transition-state theory on ωB97M-V//r²SCAN+rVV10 predicts that the reaction Si2H6(g) + H* → SiH3* + SiH4(g) (exchange with a surface group; the two bonds swap partners) at a surface Ge atom next to Ge on Si(001)-(2×1):H (2.36 nm² slab cell) (remark: not checked against measurements) has a log10(k/s⁻¹) from the adsorbed state at 800 °C of 1.3 and a log10(k/s⁻¹) from the adsorbed state at 1000 °C of 3.2.
transition-state theory on ωB97M-V//r²SCAN+rVV10 with a CCSD(T) cluster correction predicts that the etch step (*O)2(*S)SiF + HF(g) + HF(g) → (*O)(*S)SiF2 + *OH + HF(g) (HF breaking the Si-O back bond, with a second HF as the proton's relay; S in place of one of the site's O neighbours) on α-cristobalite SiO2(101) with 4.9 single silanols per nm² (1.63 nm² cell) (remark: r2SCAN+rVV10 missed its lab check on barriers; a higher saddle may lie on the way) has a log10(k/s⁻¹) from the adsorbed state at 25 °C of -18.4, a log10(k/s⁻¹) from the adsorbed state at 250 °C of -5.5 and a log10(k/s⁻¹) from the adsorbed state at 600 °C of 1.3.
transition-state theory on HSE06-D3(BJ)//r²SCAN+rVV10 gives the etch step (*Si)(*SiH)2Si(OH) + H2O(g) + H2O(g) → (*Si)(*SiH)Si(OH)2 + *SiH2 + H2O(g) (H2O breaking the Si-Si chain bond, with a second H2O as the proton's relay) on Si(110), with one H on each top Si atom (1.25 nm² cell) (remark: r2SCAN+rVV10 missed its lab check on barriers; a lower path may exist) a log10(k/s⁻¹) for barrier crossing from the adsorbed state at 25 °C of -28.2, a log10(k/s⁻¹) for barrier crossing from the adsorbed state at 250 °C of -11.5 and a log10(k/s⁻¹) for barrier crossing from the adsorbed state at 600 °C of -2.6.
transition-state theory on HSE06-D3(BJ)//r²SCAN+rVV10 predicts that the reaction Si (adatom) + Al (top layer) → Si (top layer) + Al (adatom) (an adatom's exchange into the top layer) on clean (11$\bar{2}$0)-oriented AlN surface (1.07 nm² slab cell) (remark: not checked against measurements; its electronic state is in doubt) has a log10 of the rate coefficient for crossing the barrier, in s⁻¹, at 1100 °C of 7.1, a log10 of the rate coefficient for crossing the barrier, in s⁻¹, at 1350 °C of 8.1 and a log10 of the rate coefficient for crossing the barrier, in s⁻¹, at 1600 °C of 8.8.
transition-state theory on HSE06-D3(BJ)//r²SCAN+rVV10 gives the reaction O-SiH2(NHtBu)* + H2O → O-SiH2(OH)* + tBuNH2 (co-reactant's ligand exchange; following O-H* + SiH2(NHtBu)2 → O-SiH2(NHtBu)* + tBuNH2; the grafted Si is bonded to one O of the surface) on amorphous InGaZnO$_4$ surface with an OH density of 6.9 nm⁻² (1.16 nm² slab cell) (remark: r2SCAN+rVV10 missed its lab check on barriers; one patch of a glass that a learned potential made) a log10(k/s⁻¹) from the adsorbed state at 300 °C of 8.0 and a log10(k/s⁻¹) from the adsorbed state at 400 °C of 8.7.
transition-state theory on rev-vdW-DF2//r²SCAN+rVV10 gives the etch step *Al + *NH2 + HF(g) + NH3(g) → *Al-F + NH3(g) + NH3(g) (HF turning NH2 into NH3, with NH3 as the proton's relay) on AlN(0001) with 75% of the top-layer Al atoms terminated by NH$_2$ and 25% by NH$_3$ (periodic slab with a lateral area of 1.00 nm²) (remark: not checked against measurements; the polar slab has an unscreened field) a log10(k/s⁻¹) for barrier crossing from the adsorbed state at 25 °C of -14.8, a log10(k/s⁻¹) for barrier crossing from the adsorbed state at 250 °C of -3.4 and a log10(k/s⁻¹) for barrier crossing from the adsorbed state at 600 °C of 2.6.
transition-state theory on HSE06-D3(BJ)//r²SCAN+rVV10 gives the ligand transfer O* + NbF5 → O-NbF4* + F*, which hands F to a top Hf atom (originally bonded to 6 O) on bare monoclinic HfO2(-111) (1.31 nm² cell) (remark: not checked against measurements; a higher saddle may lie on the way) a log10(k/s⁻¹) from the adsorbed state at 150 °C of 6.9, a log10(k/s⁻¹) from the adsorbed state at 250 °C of 8.0 and a log10(k/s⁻¹) from the adsorbed state at 350 °C of 8.7.
transition-state theory on HSE06-D3(BJ)//r²SCAN+rVV10 predicts that the reaction O-H* + InCp → O-In* + CpH (first ligand exchange) on hydroxylated (111) surface of bixbyite-type In$_2$O$_3$, bearing 3.4 bridging OH groups per square nanometre (1.78 nm² slab cell) (remark: r2SCAN+rVV10 missed its lab check on barriers; a higher saddle may lie on the way; a lower path may exist; its electronic state is in doubt) has a log10(k/s⁻¹) from the adsorbed state at 100 °C of -1.6, a log10(k/s⁻¹) from the adsorbed state at 200 °C of 1.5, a log10(k/s⁻¹) from the adsorbed state at 300 °C of 3.6 and a log10(k/s⁻¹) from the adsorbed state at 400 °C of 5.0.